Simulation summary

La₆BiAs₃Te₂ (#2), substitutional K on the La site (K_La) (next to 3 As, 2 Bi and 1 Te), 1 of 18 replaced by DFT-PBEsol => substitutional energy 2.30 eV
EuCr₂As₂ (#71), substitutional Fe on the Cr site (Fe_Cr), 1 of 16 replaced by PET-OMat-S (machine-learned potential) => substitutional energy -0.34 eV
VSiSb (#129), substitutional Zr on the vanadium site (Zr_V), 1 of 8 replaced by optB86b-vdW (remark: doubtful: it includes the strain energy of another functional's geometry) => substitutional energy -0.42 eV
BN (boron nitride) (#216), substitutional Pb on the B site (Pb_B), 1 of 27 replaced by rSCAN (remark: doubtful: it includes the strain energy of another functional's geometry) => substitutional energy 17.22 eV
L12 Au₃Cu, substitutional Rh on the Cu site (Rh_Cu), 1 of 8 replaced by DFT-HSE06 (remark: doubtful: it includes the strain energy of another functional's geometry) => substitutional energy 0.95 eV
K₂AcBiSe₄ (#10), substitutional La on the Ac site (La_Ac), 1 of 4 replaced by DFT-r2SCAN => substitutional energy -0.05 eV
VNi₂Si₃ (#160), substitutional Ge on the Si site (Ge_Si) (site 2 of 3), 1 of 12 replaced by DFT-r2SCAN => substitutional energy 0.49 eV
CaB₂C₂ (#140), substitutional Na on the Ca site (Na_Ca), 1 of 8 replaced by r2SCAN+rVV10 (remark: doubtful: it includes the strain energy of another functional's geometry) => substitutional energy 2.89 eV
In7P3As4 (R3), Te substituting for As (site 2 of 2), 1 in 8 by DFT-r2SCAN (remark: doubtful) => substitutional energy 0.43 eV
θ-tantalum nitride, substitutional Sc on the Ta site (Sc_Ta), 1 of 18 replaced by DFT-r2SCAN => substitutional energy 0.17 eV
ordered V₃W₀.₅Mo₀.₅ (#38), substitutional Mn on the Mo site (Mn_Mo), 1 of 4 replaced by PET-OMat-S (machine-learned potential) => substitutional energy -0.23 eV
CaMgPd₂Si₂ (#164), substitutional Zn on the Pd site (Zn_Pd), 1 of 18 replaced by MACE-MPA-0 (machine-learned potential) => substitutional energy 1.06 eV